DFT results

Within r2SCAN+rVV10, HfCl4 adsorbed on α-cristobalite SiO2(101) with 2.4 OSiMe3 and 2.4 OH per nm² (coverage 0.61 per nm², intact) (remark: distant slab atoms move, so it may depend on the cell's size; one of several forms of this termination) is found to have a deformation energy of the surface of 0.53 eV, a deformation energy of the adsorbate of 0.65 eV, an adsorbate-slab interaction energy, excluding deformation energies of -2.16 eV, a nonlocal dispersion component of E_ads of -0.68 eV, a ΔZPE of adsorption of 0.02 eV and a highest normal-mode wavenumber of the adsorbate in the harmonic approximation of 392 cm-1.